- C3Ge2Si5 (I-4m2): optB88-vdW (remark: doubtful: it includes the strain energy of another functional's geometry) ΔE_f 0.22 eV per atom
- MgHfCoGa (F-43m): GGA-PBEsol ΔE_f -0.23 eV per atom
- AlGa2Hf (I4/mmm): HSE06 ΔE_f -0.40 eV per atom
- Co4AsP3SeS3 (R3): GGA-PBEsol ΔE_f -0.62 eV per atom
- Al2Ge (P63/mmc): PET-OMAD-S (machine-learned potential) (remark: doubtful: it includes the strain energy of another functional's geometry) ΔE_f 0.22 eV per atom
- Pb7Si4Sn (P1): r²SCAN ΔE_f 0.22 eV per atom
- AlGaS2Te (Cc): GGA-PBEsol ΔE_f -0.72 eV per atom
- Ba2ZrHfO6 (P4/mmm): r²SCAN ΔE_f -3.70 eV per atom
- La2AgCu3 (Pmm2): MS2 (remark: doubtful: it includes the strain energy of another functional's geometry) ΔE_f -0.17 eV per atom
- MnPt (Pmma): GGA-PBEsol ΔE_f -0.25 eV per atom
- TaCu2Al (P4/mmm): HSE06 ΔE_f 0.00 eV per atom
- MgMoS4 (P2/c): LDA ΔE_f -0.74 eV per atom